Calculated properties

| Crystal | Symmetry | Method | Mean atomic volume of the structure optimised with a machine-learned potential and not with DFT [Å3/atom] | ΔE$_f$ with both energy and relaxation from an ML potential instead of DFT [eV atom⁻¹] | MLP-predicted formation energy with respect to competing phases for a structure relaxed by the MLP only, without DFT [meV atom⁻¹] |
|---|---|---|---|---|---|
| Be2SiC2 | P-4m2 | a learned potential, on a structure that the potential relaxed and DFT didn't | 8.07 | -0.096 | 259 |